Calculated properties

When ZnSe (F-43m) at a substitutional Cl doping level of 3.4×10²⁰ cm⁻³ (Se-site dopant fraction x = 1.56%) (periodic array of neutral dopants, at the undoped r2SCAN lattice, no spin-orbit coupling) is calculated with TASK on r²SCAN geometries (remark: not checked against measurements), the free-electron density normalized to the dopant density (n/N_dop) is 1.
When ZnSe (F-43m) with Al on 6.25% of the Zn sites (1.4×10²¹ cm⁻³) (periodic array of neutral dopants, at the undoped r2SCAN lattice, no spin-orbit coupling) is calculated with HSE06 on r²SCAN geometries (remark: not checked against measurements), the free-electron density normalized to the dopant density (n/N_dop) is 1 and the calculated energy gap of the pure host crystal is 2.377 eV.
We ran r2SCAN on α-Ga2O3 (R-3c) with Ge on 6.25% of the Ga sites (2.6×10²¹ cm⁻³) (periodic array of neutral dopants, at the undoped r2SCAN lattice, no spin-orbit coupling) (remark: not checked against measurements) and found that its free-electron density normalized to the dopant density (n/N_dop) is 1.